Computed values

Task: estimate the HSE06-D3(BJ)//r²SCAN+rVV10 result for the reaction HfCp(NMe2)3 → Hf(C5H5)(NMe2)2* + NMe2* (HfCp(NMe2)3 = (cyclopentadienyl)tris(dimethylamido)hafnium) on clean, unfunctionalized surface of amorphous HfO2 (slab cell with a surface area of 1.19 nm²) (remark: r2SCAN+rVV10 missed its lab check on barriers; one patch of a glass that a learned potential made).
Answer: apparent barrier (transition state vs. separated reactants) -3.04 eV

Task: estimate the rev-vdW-DF2//r²SCAN+rVV10 result for the reaction MoOCl4 → MoCl4* + O* on pristine Ru(0001) (slab cell with a surface area of 1.01 nm²) (remark: r2SCAN+rVV10 missed its lab check on barriers; a higher saddle may lie on the way; a lower path may exist).
Answer: apparent barrier (transition state vs. separated reactants) -3.88 eV and largest barrier from any local minimum along the path 0.16 eV

Task: estimate the rev-vdW-DF2//r²SCAN+rVV10 result for the reaction TiI4 → TiI3* + I* at a full inhibitor layer of aniline (bound by aniline → C6H6N* + ½ H2; 5.4 per nm²) on pristine Cu(111) (slab cell with a surface area of 1.48 nm²) (remark: not checked against measurements; from a constrained structure, not a true saddle; its electronic state is in doubt).
Answer: apparent barrier (transition state vs. separated reactants) 3.76 eV, barrier height measured from the adsorbed state 4.21 eV and change in transition-state energy on inhibition, inhibited minus uninhibited, most favourable site on each surface 5.84 eV

Q: What does r²SCAN+rVV10 give for the reaction HfCp(NMe2)3 → C11H22HfN3* + H* (by C-H scission; HfCp(NMe2)3 = (cyclopentadienyl)tris(dimethylamido)hafnium) at a full inhibitor layer of 1-octanethiol (bound by OctSH → C8H17S* + ½ H2; 6.1 per nm²) on bare W(110) (1.48 nm² cell) (remark: not checked against measurements; from a constrained structure, not a true saddle; the inhibitors move aside, over an unknown barrier)?
A: The apparent barrier (transition state vs. separated reactants) is 12.60 eV, the barrier height measured from the adsorbed state is 13.11 eV and the change in transition-state energy on inhibition, inhibited minus uninhibited, most favourable site on each surface is 15.82 eV.

Q: What does optB88-vdW//r²SCAN+rVV10 give for the reaction O-[C3H9Si]* + ZrCp(NMe2)3 → O-Zr(C5H5)(NMe2)2* + [C3H9Si]NMe2 (ZrCp(NMe2)3 = (cyclopentadienyl)tris(dimethylamido)zirconium) at a full inhibitor layer of (dimethylamino)trimethylsilane (bound by SiMe3(NMe2) + H* → SiC3H9* + C2H7N; 2.8 per nm²), less one molecule per cell, on amorphous SiO2 with 4.1 OH per nm² (1.45 nm² cell) (remark: not checked against measurements; a higher saddle may lie on the way; from a constrained structure, not a true saddle; one patch of a glass that a learned potential made; the slab has a lower form)?
A: The apparent barrier (transition state vs. separated reactants) is 1.82 eV and the barrier height measured from the adsorbed state is 2.86 eV.

Q: What does r²SCAN+rVV10 give for the reaction Co(CO)3(NO) → Co(CO)3* + NO* at a full inhibitor layer of butanethiol (bound by BuSH → C4H9S* + ½ H2; 5.6 per nm²) on clean TiN(100) (slab cell with a surface area of 1.78 nm²) (remark: not checked against measurements; other bonds change too; the inhibitors move aside, over an unknown barrier; the reference layer relaxed to a lower form; the top is only an upper limit; the top may be a constrained point on the way into the layer)?
A: The apparent barrier (transition state vs. separated reactants) is 2.04 eV and the change in transition-state energy on inhibition, inhibited minus uninhibited, most favourable site on each surface is 3.36 eV.